First-principles data

Task: estimate the r²SCAN result for a neutral missing iron atom (site 3 of 3) in Fe3PtNi4 [Pmmm, #47] (supercell of 32 atoms).
Answer: average outward breathing displacement of the defect's nearest neighbours -0.051 Å and maximum host-atom displacement Δr_max 0.142 Å

Task: estimate the r²SCAN result for a neutral missing selenium atom (site 2 of 2) in ScSe (scandium monoselenide) [P63/mmc, #194] (supercell of 32 atoms).
Answer: average outward breathing displacement of the defect's nearest neighbours 0.030 Å and maximum host-atom displacement Δr_max 0.049 Å

Q: What does r²SCAN give for a neutral missing manganese atom in ScMnPt2 [P4/mmm, #123] (supercell of 32 atoms)?
A: The average outward breathing displacement of the defect's nearest neighbours is -0.034 Å and the maximum host-atom displacement Δr_max is 0.186 Å.

Task: estimate the r²SCAN+rVV10 result for a neutral missing tellurium atom (site 5 of 7) in Ge2Sb4STe7 [Cm, #8] (supercell of 42 atoms).
Answer: average outward breathing displacement of the defect's nearest neighbours -0.157 Å and maximum host-atom displacement Δr_max 1.311 Å

Task: estimate the r²SCAN result for a neutral Sn vacancy (next to 4 S and 2 Te) in HfSnS2Te2 [Cm] (36-atom cell).
Answer: average outward breathing displacement of the defect's nearest neighbours 0.144 Å

Task: estimate the r²SCAN+D3(BJ) result for a neutral missing hafnium atom (site 1 of 2) in Hf3PtSe8 [C2/m, #12] (supercell of 36 atoms).
Answer: average outward breathing displacement of the defect's nearest neighbours -0.376 Å and maximum host-atom displacement Δr_max 2.133 Å

Q: What does r²SCAN give for a neutral missing zirconium atom in Zr6AuSn [Pm-3, #200] (supercell of 32 atoms)?
A: The average outward breathing displacement of the defect's nearest neighbours is -0.020 Å and the maximum host-atom displacement Δr_max is 0.235 Å.

Task: estimate the r²SCAN result for a neutral missing zinc atom (next to 8 Ag and 4 Zn) in Ag4Zn3 [I4/mmm, #139] (supercell of 35 atoms).
Answer: average outward breathing displacement of the defect's nearest neighbours -0.054 Å and maximum host-atom displacement Δr_max 0.101 Å

Q: What does r²SCAN give for a neutral missing rhodium atom in Mg3WRh4 [I4/mmm, #139] (supercell of 32 atoms)?
A: The average outward breathing displacement of the defect's nearest neighbours is -0.026 Å and the maximum host-atom displacement Δr_max is 0.123 Å.

Task: estimate the r²SCAN result for a neutral germanium antisite on the aluminum site in Ca3AuAl3Ge2 [P31m, #157] (supercell of 27 atoms).
Answer: average outward breathing displacement of the defect's nearest neighbours 0.014 Å and maximum host-atom displacement Δr_max 0.094 Å

Q: What does r²SCAN give for a neutral missing zinc atom (site 6 of 6) in Zn6S2Se3Te [Cm, #8] (supercell of 36 atoms)?
A: The average outward breathing displacement of the defect's nearest neighbours is 0.002 Å and the maximum host-atom displacement Δr_max is 0.126 Å.

Task: estimate the r²SCAN result for a neutral silicon antisite on the ruthenium site in Zr3MoRu2Si3 [Cm, #8] (supercell of 27 atoms).
Answer: average outward breathing displacement of the defect's nearest neighbours 0.001 Å and maximum host-atom displacement Δr_max 0.271 Å

Q: What does r²SCAN give for a neutral missing platinum atom in TiPtNiZn [I-4m2, #119] (supercell of 32 atoms)?
A: The average outward breathing displacement of the defect's nearest neighbours is -0.045 Å and the maximum host-atom displacement Δr_max is 0.113 Å.

Task: estimate the r²SCAN result for a neutral missing iron atom in LuFe4Al8 [I4/mmm, #139] (supercell of 26 atoms).
Answer: average outward breathing displacement of the defect's nearest neighbours 0.004 Å and maximum host-atom displacement Δr_max 0.053 Å

Q: What does r²SCAN give for a neutral missing platinum atom (site 1 of 3) in Sr2Pt4AlSi3 [P-4m2, #115] (supercell of 30 atoms)?
A: The average outward breathing displacement of the defect's nearest neighbours is 0.044 Å and the maximum host-atom displacement Δr_max is 0.131 Å.

Q: What does r²SCAN give for a neutral missing silver atom (site 3 of 4) in Ag7Al [P-1, #2] (supercell of 24 atoms)?
A: The average outward breathing displacement of the defect's nearest neighbours is -0.034 Å and the maximum host-atom displacement Δr_max is 0.088 Å.